We ran ωB97X-D3(BJ) on gaseous Mg(SiH3)Cl⁺ (doublet, cation of: chloro(silyl)magnesium) and found that its r(Mg-Si) is 3.086 Å, its r(Mg-Cl) is 2.123 Å and its θ(Cl–Mg–Si) is 179 degrees.